{"formula": "trigonal Mo₂PtS₆", "sg": "P3̄m1, No. 164", "xc": "r2SCAN+rVV10", "density ρ [g cm⁻³]": 5.788, "average nearest-neighbour interatomic distance [Å]": 2.410, "a-axis lattice constant [Å]": 3.353, "cell length c [Å]": 17.07, "avg. NN distance at the Mo site (6 neighbors) [Å]": 2.437}
{"formula": "trigonal Bi₄Sb₂Se₃", "sg": "P3̄m1, No. 164", "xc": "HSE06+D3", "density ρ [g cm⁻³]": 8.100, "average nearest-neighbour interatomic distance [Å]": 2.957, "a-axis lattice constant [Å]": 4.280, "cell length c [Å]": 17.01, "avg. NN distance at the Sb site (6 neighbors) [Å]": 3.136}
{"formula": "CrTiCl5", "sg": "Immm", "xc": "r²SCAN", "density ρ [g cm⁻³]": 2.642, "average nearest-neighbour interatomic distance [Å]": 2.350, "a-axis lattice constant [Å]": 4.630, "lattice constant b [Å]": 7.881, "cell length c [Å]": 9.547, "Cl-site bond distance averaged over the first neighbor shell [Å]": 2.372}
{"formula": "InB2N3", "sg": "P-6m2", "xc": "r2SCAN+rVV10", "density ρ [g cm⁻³]": 4.313, "average nearest-neighbour interatomic distance [Å]": 1.764, "a-axis lattice constant [Å]": 2.600, "cell length c [Å]": 23.47, "avg. NN distance at the In site (3 neighbors) [Å]": 2.290}
{"formula": "orthorhombic BeTl₂PbTe₄", "sg": "Fmm2, No. 42", "xc": "r²SCAN", "density ρ [g cm⁻³]": 7.344, "average nearest-neighbour interatomic distance [Å]": 2.821, "a-axis lattice constant [Å]": 11.95, "lattice constant b [Å]": 12.24, "cell length c [Å]": 21.08, "avg. NN distance at the Pb site (4 neighbors) [Å]": 2.921}
{"formula": "trigonal Hg₃RbK₂Bi₂", "sg": "P3m1, No. 156", "xc": "r²SCAN", "density ρ [g cm⁻³]": 6.713, "average nearest-neighbour interatomic distance [Å]": 3.242, "a-axis lattice constant [Å]": 5.495, "cell length c [Å]": 11.20, "avg. NN distance at the Hg site (11 neighbors) [Å]": 3.578}
{"formula": "rhombohedral SiGeSb₂Se₆", "sg": "R3̄, No. 148", "case": "R3̄ chemical order, 100% hetero-pairs", "xc": "HSE06+D3", "density ρ [g cm⁻³]": 5.024, "average nearest-neighbour interatomic distance [Å]": 2.429, "a-axis lattice constant [Å]": 6.717, "cell length c [Å]": 41.52}
{"formula": "hexagonal MoPtTe₄", "sg": "P6̄m2, No. 187", "xc": "r2SCAN+rVV10", "density ρ [g cm⁻³]": 8.519, "average nearest-neighbour interatomic distance [Å]": 2.722, "a-axis lattice constant [Å]": 3.666, "cell length c [Å]": 13.43, "avg. NN distance at the Pt site (6 neighbors) [Å]": 2.695}
{"formula": "trigonal TiZr₃SSe₇", "sg": "P3m1, No. 156", "xc": "r2SCAN+D3(BJ)", "density ρ [g cm⁻³]": 5.169, "average nearest-neighbour interatomic distance [Å]": 2.635, "a-axis lattice constant [Å]": 3.717, "cell length c [Å]": 24.34, "avg. NN distance at the Zr site (6 neighbors) [Å]": 2.658}
{"formula": "cubic ZrFeRhIn", "sg": "F4̄3m, No. 216", "xc": "r²SCAN", "density ρ [g cm⁻³]": 9.435, "average nearest-neighbour interatomic distance [Å]": 2.752, "a-axis lattice constant [Å]": 6.356, "avg. NN distance at the In site (8 neighbors) [Å]": 2.752}
{"formula": "tetragonal Mg₃Sn₃S₂Te₄", "sg": "P4mm, No. 99", "xc": "GGA-PBEsol", "density ρ [g cm⁻³]": 5.268, "average nearest-neighbour interatomic distance [Å]": 2.807, "a-axis lattice constant [Å]": 4.221, "cell length c [Å]": 17.76, "avg. NN distance at the Mg site (6 neighbors) [Å]": 2.984}
{"formula": "orthorhombic SrCaCu₂Al₆", "sg": "Amm2, No. 38", "xc": "r²SCAN", "density ρ [g cm⁻³]": 3.534, "average nearest-neighbour interatomic distance [Å]": 2.630, "a-axis lattice constant [Å]": 5.947, "lattice constant b [Å]": 5.943, "cell length c [Å]": 11.08, "avg. NN distance at the Cu site (5 neighbors) [Å]": 2.501}
{"formula": "tetragonal YbNbO₄ (ytterbium orthoniobate)", "sg": "I4₁/amd, No. 141", "xc": "HSE", "density ρ [g cm⁻³]": 6.575, "average nearest-neighbour interatomic distance [Å]": 1.895, "a-axis lattice constant [Å]": 7.114, "cell length c [Å]": 6.587, "avg. NN distance at the Nb site (4 neighbors) [Å]": 1.830}
{"formula": "rhombohedral In₅NP₂As₂", "sg": "R3m, No. 160", "xc": "r²SCAN", "density ρ [g cm⁻³]": 5.385, "average nearest-neighbour interatomic distance [Å]": 2.461, "a-axis lattice constant [Å]": 4.111, "cell length c [Å]": 50.56, "In-site bond distance averaged over the first neighbor shell [Å]": 2.515}
{"formula": "rhombohedral BiVCl₆", "sg": "R3̄, No. 148", "xc": "r²SCAN", "density ρ [g cm⁻³]": 3.912, "average nearest-neighbour interatomic distance [Å]": 2.432, "a-axis lattice constant [Å]": 6.333, "cell length c [Å]": 17.33, "Cl-site bond distance averaged over the first neighbor shell [Å]": 2.388}
{"formula": "tetragonal LiAg₂PS₄", "sg": "I4̄2m, No. 121", "xc": "GGA-PBEsol", "density ρ [g cm⁻³]": 3.860, "average nearest-neighbour interatomic distance [Å]": 2.224, "a-axis lattice constant [Å]": 5.591, "cell length c [Å]": 10.51, "avg. NN distance at the Li site (8 neighbors) [Å]": 3.179}
{"formula": "cubic TaCo₂", "sg": "Fd3̄m, No. 227", "xc": "GGA-PBEsol", "density ρ [g cm⁻³]": 13.57, "average nearest-neighbour interatomic distance [Å]": 2.482, "a-axis lattice constant [Å]": 6.639, "avg. NN distance at the Co site (6 neighbors) [Å]": 2.347, "measured": "a = 6.752 Å (C15); TaCo2 (α, MgZn2 type, P63/mmc): density 12.73 g/cm³ (X-ray density, X-ray diffraction)"}
{"formula": "orthorhombic Ba₄AsCl₅", "sg": "Immm, No. 71", "xc": "GGA-PBEsol", "density ρ [g cm⁻³]": 3.799, "average nearest-neighbour interatomic distance [Å]": 3.091, "a-axis lattice constant [Å]": 4.750, "lattice constant b [Å]": 8.515, "cell length c [Å]": 17.33, "Cl-site bond distance averaged over the first neighbor shell [Å]": 3.246}
{"formula": "trigonal HfMo₂Si₂C₅", "sg": "P3m1, No. 156", "xc": "r²SCAN", "density ρ [g cm⁻³]": 6.489, "average nearest-neighbour interatomic distance [Å]": 1.961, "a-axis lattice constant [Å]": 3.341, "cell length c [Å]": 12.88, "avg. NN distance at the Hf site (4 neighbors) [Å]": 2.143}
{"formula": "monoclinic In₃Ga₅N₇Sb", "sg": "Pm, No. 6", "xc": "r²SCAN", "density ρ [g cm⁻³]": 6.068, "average nearest-neighbour interatomic distance [Å]": 2.040, "a-axis lattice constant [Å]": 5.504, "lattice constant b [Å]": 3.253, "cell length c [Å]": 13.95, "angle β between the conventional lattice vectors a and c [degrees]": 90.90}
{"formula": "tetragonal NbCo₈", "sg": "I4/mmm, No. 139", "xc": "GGA-PBEsol", "density ρ [g cm⁻³]": 9.467, "average nearest-neighbour interatomic distance [Å]": 2.401, "a-axis lattice constant [Å]": 7.503, "cell length c [Å]": 3.517, "avg. NN distance at the Co site (12 neighbors) [Å]": 2.490}
{"formula": "rhombohedral Nb₂NiAl₃", "sg": "R3̄m, No. 166", "xc": "r²SCAN", "density ρ [g cm⁻³]": 6.079, "average nearest-neighbour interatomic distance [Å]": 2.591, "a-axis lattice constant [Å]": 5.112, "cell length c [Å]": 11.78, "avg. NN distance at the Nb site (16 neighbors) [Å]": 2.972}
{"formula": "tetragonal Ta₂Co₂Ag", "sg": "P4/mbm, No. 127", "xc": "r²SCAN", "density ρ [g cm⁻³]": 13.39, "average nearest-neighbour interatomic distance [Å]": 2.567, "a-axis lattice constant [Å]": 7.081, "cell length c [Å]": 2.907, "avg. NN distance at the Ta site (6 neighbors) [Å]": 2.543}
{"formula": "monoclinic YMn₃Ga₉", "sg": "C2/m, No. 12", "xc": "GGA-PBEsol", "remark": "doubtful: the run may have ended in a false, metastable or unconverged electronic or spin state", "density ρ [g cm⁻³]": 7.490, "a-axis lattice constant [Å]": 5.086, "cell length c [Å]": 6.620}